DFT results

rev-vdW-DF2 gives the reaction Ti(N(CH3)2)(NH3)* → Ti(N(CH3)2)* + NH3* on N/Ti-terminated TiN(100) (remark: this method missed its lab check) a forward activation barrier from the adsorbed reactant of 0.94 eV.
HSE06 predicts that B at a substitutional site next to Zn at a substitutional site in Si (charge 0, spin 1/2, about Cs symmetry, nucleus: Si with 4 Si at 2.35 to 2.37 Å, 2.35 Å from the atom with the most spin, mean of 2 alike) (remark: the ground state is unsure; probably depends on the cell's size; the isotropic part lacks core polarization) has a Si-29 contact hyperfine constant of -5.15 MHz and an axial component b of the ²⁹Si hyperfine tensor (A∥ = a + 2b) of -5.17 MHz.